{"compound": "monoclinic hafnia", "system": "complex of Ca substituting for Hf and S substituting for O, charge -1, spin 1/2, on the O site with 3 Hf at a mean 2.08 Å, about C1 symmetry, nucleus: Hf with 6 O at 2.03 to 2.20 Å and 1 S at 2.47 Å, 2.47 Å from the atom with the most spin", "method": "PBEsol on HSE06 geometries", "remark": "this charge is never the stable one", "local spin population from Voronoi analysis [electrons]": 0.003}